With DFT-HSE06, we obtain for cubic Ti3AlC in Pm-3m a calculated energy band gap of 0.0 eV. With DFT-HSE06, we obtain for monoclinic LuBiH2O2S2 in Pm a calculated energy band gap of 3.2 eV. Calculations on FeCoSi in P3m1 (+2% biaxial strain in the (11-20) plane) with WC yield a calculated energy band gap of 0.0 eV. Calculations on orthorhombic HfZrO2Se2 in Pmm2 (at 5 gigapascals) with HSE06@PBE yield a calculated energy band gap of 1.8 eV. With r2SCANh, we obtain for cubic Sc4C3 in I-43d ((110) plane strained biaxially by -0.8%) a calculated energy band gap of 1.0 eV. With DFT-PBEsol, we obtain for trigonal Cu2Co7Ni in P3m1 (at 20 gigapascals) a calculated energy band gap of 0.0 eV. Calculations on monoclinic C5FeSe5 in C2/c with HISS yield a calculated energy band gap of 2.4 eV. Calculations on Zr2SnSSe5 in P3m1 with HSE06+D3(BJ) yield a calculated energy band gap of 1.0 eV.